Task: estimate the HSE06 ΔSCF on r²SCAN geometries result for an O atom (of a hydroxyl; neighbours Ga at 1.88 Å (which has 4 O), In at 2.15 Å (4 O); H at 0.966 Å; 0.97 Å from the defect) at interstitial H (charge -1; as a hydroxyl; nearest metals Ga at 2.4 Å, In at 2.6 Å, Zn at 2.9 Å, Ga at 3.1 Å and Ga at 3.3 Å) in a-In–Ga–Zn–O with cation ratio In:Ga:Zn = 1:1:2 (remark: a learned potential made the glass; metals trap two of the electrons, and in HSE06 such forms are almost never as stable as charge +1; includes a lasting rearrangement of the glass; without the cell's charged background, about 0.2 eV higher per unit of positive charge).
Answer: O 1s binding energy relative to the average for oxygen in the defect-free film 1.64 eV

Q: What does HSE06 ΔSCF on r²SCAN geometries give for an O atom (of a hydroxyl; neighbours Zn at 1.92 Å (which has 4 O), In at 2.28 Å (6 O), In at 2.33 Å (5 O); H at 0.991 Å; 0.99 Å from the defect) at interstitial H (charge -1; as a hydroxyl; nearest metals Zn at 2.4 Å, Zn at 2.5 Å, In at 2.6 Å, In at 2.8 Å and In at 3.0 Å) in a-In–Ga–Zn–O with cation ratio In:Ga:Zn = 2:1:1 (remark: a learned potential made the glass; metals trap two of the electrons, and in HSE06 such forms are almost never as stable as charge +1; without the cell's charged background, about 0.2 eV higher per unit of positive charge)?
A: The O 1s binding energy relative to the average for oxygen in the defect-free film is 1.10 eV.

Q: What does PBEsol ΔSCF on HSE06 geometries give for an O atom (bonded to 3 Ga at 1.88 to 2.00 Å; 2.9 Å from the defect's centre; 4.8 Å into the amorphous InGaZnO4 from the interface) at an O vacancy (charge 0; 6.5 Å into the amorphous InGaZnO4 from the interface) in a stack of a-HfO₂/a-InGaZnO₄ stack (remark: atoms' shifts narrowly missed their lab check; one small model of the interface)?
A: The O 1s chemical shift relative to the same atom in the absence of the defect is -0.35 eV, the initial-state part of the defect-induced O 1s BE shift (same atom, with vs. without the defect) is -0.09 eV and the final-state (screening) contribution to the O 1s binding energy shift relative to the same atom in the defect-free structure is -0.26 eV.

Task: estimate the PBEsol ΔSCF on HSE06 geometries result for an O atom (bonded to 2 Si at 1.63 to 1.64 Å with an angle of 142°; 5.1 Å into the amorphous SiO2 from the interface) in a stack of (001)-oriented monoclinic HfO₂ on amorphous SiO₂ (remark: atoms' shifts narrowly missed their lab check; one small model of the interface; includes this model's interface dipole).
Answer: O 1s XPS chemical shift from the mean line in the interior of the monoclinic HfO₂ layer 1.98 eV, initial-state part of the O 1s shift (relative to the mean line inside the monoclinic HfO2) 0.35 eV and final-state (screening) part of the O 1s shift (relative to the mean line inside the monoclinic HfO2) 1.63 eV